Crystal	Symmetry	Case	Theory	Remark	Result	measured
Ti3CoSi2	Pnnm	-	SevenNet-l3i5 (machine-learned potential)	-	shear modulus (Hill average) 86.50 GPa; Young's modulus (Hill average) 223.8 GPa; Poisson's ratio (Hill average) 0.293; longitudinal speed of sound in a polycrystal 7.688 km/s; transverse speed of sound in a polycrystal 4.157 km/s; elastic Debye temperature 569.0 K	-
rutile TiO$_2$	-	Rh incorporated on the Ti sublattice (RhTi), 1 in 16	HSE06	doubtful	calculated widest gap near the Fermi level 1.525 eV	undoped TiO2 (rutile, P42/mnm): band gap = 3.0 eV (bulk)
(110)-oriented La$_2$InGa surface	P4/mmm, no. 123	8.0 Å film	r2SCAN+rVV10+SOC	-	surface energy 1.05 J/m2	-
LaZnNiGe2	I-4m2	(100) surface, 8.3 Å film	r²SCAN	-	surface energy 1.30 J/m2	-